First-principles data

crystal  case  method  remark  result
amorphous Si₃N₄ with NH₂ and NH surface densities of 4.3 and 4.3 nm⁻², respectively  C atom (in C6H18HfN3; bonded to 3 H and N; one of 6 alike) of the adsorbed product of the step N-H* + Hf(NMe2)4 → N-Hf(NMe2)3* + HNMe2, coverage 0.86 × 10¹⁴ cm⁻²  PBEsol ΔSCF on r2SCAN+rVV10 geometries  not checked against measurements; one small patch, and a learned potential made the glass; the surface is metastable, as it has a lower form; the product may have lower forms  core-level C 1s binding-energy shift (relative to C bonded to 3 H and N in gaseous Hf(NMe2)4, a mean over 8 such atoms) -0.99 eV
hydroxylated monoclinic ZrO2(-111), with 4.5 bridging OH per nm²  C atom (bonded to 3 H and C) of intact adsorbed BuOH, coverage 0.75 per nm²  HSE06 ΔSCF on r2SCAN+rVV10 geometries  not checked against measurements; a bond of the surface opens  core-level C 1s binding-energy shift (relative to C bonded to 3 H and C in gaseous BuOH) -0.65 eV
bare hexagonal La2O3(0001)  C atom (bonded to 3 H and N; one of 8 alike) of intact adsorbed Hf(NMe2)4, coverage 0.83 per nm²  HSE06 ΔSCF on r2SCAN+rVV10 geometries  not checked against measurements; a little less sure, as it converged slowly  core-level C 1s binding-energy shift (relative to C bonded to 3 H and N in gaseous Hf(NMe2)4, a mean over 8 such atoms) -0.82 eV
adsorbate-free Rh(111)  C atom (in C5H5Ru; bonded to H, 2 C and Ru; one of 5 alike) of reacted RuCp2 (split into C5H5Ru (on Rh) and C5H5 (on Rh)), coverage 1.01 × 10¹⁴ cm⁻²  RPBE ΔSCF on r2SCAN+rVV10 geometries  not checked against measurements; other products may be lower  core-level C 1s binding-energy shift (relative to C bonded to H, 2 C and Ru in gaseous RuCp2, after adding the adsorbate-free surface's work function) -0.56 eV
amorphous HfO₂ with 6.7 OH groups/nm²  C atom (in a molecule with no bond to the surface; bonded to 3 H and C; one of 2 alike) of intact adsorbed 3-hexyne, coverage 0.84 × 10¹⁴ cm⁻²  r2SCAN ΔSCF on r2SCAN+rVV10 geometries  not checked against measurements; one small patch, and a learned potential made the glass  core-level C 1s binding-energy shift (relative to C bonded to 3 H and C in gaseous hexyne) -1.12 eV; initial-state part of the C 1s shift (relative to C bonded to 3 H and C in gaseous hexyne) -0.05 eV; final-state (screening) part of the C 1s shift (relative to C bonded to 3 H and C in gaseous hexyne) -1.07 eV
(101)-oriented α-cristobalite SiO₂ with 4.9 × 10¹⁴ surface Cl atoms/cm²  C atom (in CH3; bonded to 3 H, and to Si of the surface) of reacted GaMe3 (split into C2H6ClGa (with Cl from the slab, with no bond to the surface) and CH3 (on Si)), coverage 0.61 × 10¹⁴ cm⁻²  r2SCAN ΔSCF on r2SCAN+rVV10 geometries  not checked against measurements; other products may be lower  core-level C 1s binding-energy shift (relative to C bonded to 3 H and Ga in gaseous GaMe3) 0.06 eV; initial-state part of the C 1s shift (relative to C bonded to 3 H and Ga in gaseous GaMe3) 0.70 eV; final-state (screening) part of the C 1s shift (relative to C bonded to 3 H and Ga in gaseous GaMe3) -0.64 eV
Si(100)-(2×1) with the dangling bond of every dimer atom saturated by one Br  C atom (in C2H6In; bonded to 3 H and In; one of 2 alike) of reacted InMe3 (split into C2H6BrIn (with Br from the slab, with no bond to the surface) and CH3 (on Si)), coverage 0.85 × 10¹⁴ cm⁻²  r2SCAN ΔSCF on r2SCAN+rVV10 geometries  not checked against measurements; other products may be lower  core-level C 1s binding-energy shift (relative to C bonded to 3 H and In in gaseous InMe3) -0.81 eV; initial-state part of the C 1s shift (relative to C bonded to 3 H and In in gaseous InMe3) 0.50 eV; final-state (screening) part of the C 1s shift (relative to C bonded to 3 H and In in gaseous InMe3) -1.31 eV
adsorbate-free Cu(111)  C atom (bonded to 3 H and N; one of 4 alike) of intact adsorbed Zr(NEtMe)4, coverage 0.67 × 10¹⁴ cm⁻²  r2SCAN ΔSCF on r2SCAN+rVV10 geometries  not checked against measurements  core-level C 1s binding-energy shift (relative to C bonded to 3 H and N in gaseous Zr(NEtMe)4, a mean over 4 such atoms, after adding the adsorbate-free surface's work function) -0.62 eV; initial-state part of the C 1s shift (relative to C bonded to 3 H and N in gaseous Zr(NEtMe)4, a mean over 4 such atoms, after adding the adsorbate-free surface's work function) 1.42 eV; final-state (screening) part of the C 1s shift (relative to C bonded to 3 H and N in gaseous Zr(NEtMe)4, a mean over 4 such atoms, after adding the adsorbate-free surface's work function) -2.04 eV